First-principles data

Compound & Space group & Case & Theory & Remark & Result & expt. \\
\hline
orthorhombic ThReB4(010) surface & Cmmm & 9.5 Å film & PBEsol & - & DOS near EF (about ±0.2 eV) 0.450 states/eV per atom & - \\
rhombohedral ScAlO3(11-20) surface & R-3 & 7.6 Å film & PBE & - & mean nearest-neighbour distance 1.897 angstrom; film thickness t from the outermost nuclear positions 6.862 angstrom; shortest nearest-neighbor distance 1.788 angstrom & - \\
monoclinic ordered Sn0.5Si0.5O2(100) surface & C2 & 5.0 Å film & PBEsol & - & calculated bandgap 0.00 eV & - \\
hexagonal SrPd5 & P6/mmm & La_Sr center, 25% La & BLYP & - & DOS near EF (about ±0.4 eV) 0.812 states/eV per atom & - \\
SnC3Si20 & P3m1 & - & PBE & - & mean atomic volume 18.3 Å³ per atom & - \\
monoclinic ordered Ga0.8Al0.2P0.4As0.6 & Cm & Se_As center (site 2 of 3), 1 in 9 & LDA & - & unit-cell parameter a 6.841 angstrom; b-axis lattice constant 3.939 angstrom; c-axis lattice parameter 16.06 angstrom; average bond length at the dopant site (4 nearest neighbors) 2.516 angstrom; relative change in volume per atom 1.092 % & - \\
tetragonal Li2MgZrO4(100) surface & I-4m2 & 10.5 Å film & optB86b-vdW & - & valence band maximum below the vacuum level 5.37 eV & - \\
orthorhombic ordered NbAs0.5P0.5(010) surface & Imm2 & 3.4 Å film & r²SCAN & - & calculated lowest direct bandgap 0.204 eV & - \\
hexagonal GaN & - & - & HSE06@PBE & - & calculated bandgap 2.93 eV & band gap = 3.4 eV (bulk) \\
rhombohedral Cd2NF(11-20) surface & R-3m & 3.5 Å film & PBEsol & - & mean nearest-neighbour distance 2.205 angstrom; film thickness t from the outermost nuclear positions 1.629 angstrom; shortest nearest-neighbor distance 2.176 angstrom & - \\
hexagonal Cu3Sn & P6_3/mmc & - & LDA (VWN) & - & DOS near EF (about ±0.2 eV) 0.267 states/eV per atom & - \\
monoclinic CoNiPt6Si8 & Cm & - & PET-OMat-S (machine-learned potential) & - & G_Hill 68.84 GPa; VRH Young's modulus 182.7 GPa; maximum phonon frequency at Γ (simulation cell) 435.5 1/cm; ΔE_mix vs. Pm NiPt3Si4 and Pm CoPt3Si4 0.442 meV/atom; Poisson's ratio (Hill) 0.327; longitudinal sound speed in the polycrystalline material 4.963 km/s & - \\
Sc5InN6 & P-3m1 & Si substituting for In, 1 in 4 & rev-vdW-DF2 & doubtful: it includes the strain energy of another functional's geometry & energy of substitution -1.13 eV & - \\
trigonal BaZnO2(10-10) surface & P3_121 & 17.0 Å film & PBEsol & - & conduction band minimum below the vacuum level 2.24 eV & - \\
tetragonal ordered HfSn0.5Si0.5O4 & I-4m2 & - & PBE & - & unit-cell parameter a 6.771 angstrom; c-axis lattice parameter 6.422 angstrom & - \\
trigonal CdMnTe2(11-20) surface & P-3m1 & 8.1 Å film & PBEsol & - & WF 4.79 eV & - \\
trigonal ordered Tl2Ge0.5Sn0.5F6 & P-3m1 & neutral V_F center (next to 1 Sn), 36-atom cell & r²SCAN & - & calculated electronic gap between occupied and empty levels 1.106 eV & - \\
hexagonal Li3Bi(0001) surface & P6_3/mmc & 8.5 Å film & PBEsol & - & valence band maximum below the vacuum level 3.04 eV & Li3Bi (Fm-3m): ionisation energy = 3.6 eV (photoemissive threshold) \\
tetragonal WSi2 & I4/mmm & under +1% of biaxial strain in the (001) plane & PBE & - & unit-cell parameter a 3.261 angstrom; c-axis lattice parameter 7.842 angstrom & unstrained WSi2 (tetragonal, I4/mmm): a = 3.212, c = 7.88 Å \\
monoclinic ordered In0.25Ga0.5Al0.25As & Cm & - & PBE & - & mean nearest-neighbour (NN) distance of arsenic for a coordination number of 4 2.535 angstrom & - \\
cubic Au2Bi & Fd-3m & neutral Bi_Au center, 24-atom cell, Bi-rich & PET-MAD-S 1.6 (machine-learned potential) & - & energy of formation 0.90 eV & - \\
monoclinic BaNi2As2(001) surface & C2/m & 11.9 Å film & PBE & - & surface energy per unit area 0.59 J/m² & - \\
monoclinic ordered LiSi0.5Ge0.5TaO5 & C2 & - & PBEsol & doubtful & hole eff. mass (directional harmonic avg.) 3.140 m0 & - \\
tetragonal Be12Ti & I4/mmm & neutral V_Ti center, 52-atom cell & r²SCAN & - & mean outward relaxation of the nearest neighbours around the defect 0.009 angstrom; largest host-atom relaxation distance 0.048 angstrom & - \\
monoclinic ordered Hf0.5Ti0.5GeSi(100) surface & C2 & 6.5 Å film & PBEsol & - & surface energy per unit area 1.81 J/m² & - \\
L12 Ni3Fe & Pm-3m & (111) surface, 6.1 Å film & vdW-DF-cx & doubtful: it includes the strain energy of another functional's geometry & surface energy per unit area 2.86 J/m² & - \\
monoclinic W3NbSe2Te6 & Pm & 2D slab, 1 layer & r2SCAN+rVV10 & doubtful & WF 4.57 eV & - \\
cubic CaF2 & Fm-3m & neutral O_i center, 24-atom cell & PBE+D2 & - & calculated widest band gap in the vicinity of the Fermi level 3.440 eV; calculated electronic gap between occupied and empty levels 3.440 eV & undoped CaF2 (Fm-3m): band gap = 12.5 eV \\
monoclinic Y2Sc3N5 & C2/m & neutral V_Sc center (site 1 of 2), 30-atom cell & PBEsol & - & mean outward relaxation of the nearest neighbours around the defect 0.225 angstrom; largest host-atom relaxation distance 0.252 angstrom & - \\
tetragonal Ag2O & P4_2/nnm & under +1.5% of biaxial strain in the (001) plane & optB88-vdW & - & calculated electronic gap between occupied and empty levels 0.044 eV & - \\
trigonal CSi3 & P3m1 & neutral V_Si center (next to 1 C), 36-atom cell, Si-rich & LDA & doubtful: it includes the strain energy of another functional's geometry & energy of formation -0.14 eV & - \\
GaS & R3m & sheet, 1 layer & LDA & - & cleavage energy 0.14 J/m² & - \\